Calculated properties

[GGA-PBEsol] Mo at the Σ11 (113)[1-10] symmetric tilt grain boundary in fcc Ir, one solute atom per 0.86 nm² (remark: the same calculation in r2SCAN missed its lab check): segregation energy from a substitutional site in bulk Ir (negative if bound) (most stable site) = -0.05 eV